First-principles data

PBEsol on r2SCAN geometries gives solute Ni atoms in titanium trialuminide (TiAl$_3$) (I4/mmm) (rich limits from the elemental reference phases or the onset of spontaneous vacancy formation, neglecting secondary compound phases) (remark: the same calculation in r2SCAN missed its lab check; this route is in doubt) an activation energy for Al-vacancy-mediated diffusion at equilibrium under Ti-rich conditions, referenced to the most stable site of 3.09 eV and an activation energy for Al-vacancy-mediated diffusion at equilibrium under Al-rich conditions, referenced to the most stable site of 4.46 eV.